Q: What does HSE06 hybrid DFT give for CaMg15O16 (space group Pmmm)?
A: The theoretical band gap is 6.4 eV.